Simulation summary

| Crystal | System | Theory | Remark | Average bond length d_avg in cation layer 1 from the surface (mean of both sides of the slab) [angstrom] | Average bond length d_avg in cation layer 2 from the surface (mean of both sides of the slab) [angstrom] | Average bond length d_avg in cation layer 3 from the surface (mean of both sides of the slab) [angstrom] |
|---|---|---|---|---|---|---|
| free-standing Hf0.5Zr0.5O2 slab (parent phase: antipolar orthorhombic Pbca, orientation: (100), cation layers: 6) | indices defined for lattice constants 10.0, 5.2, 5.1 Å, hafnium and zirconium occupying alternate planes, double-sided adsorption with 2 HF per side in a 27 Å² cell | r²SCAN+rVV10 | not checked against measurements | 2.110 | 2.142 | 2.141 |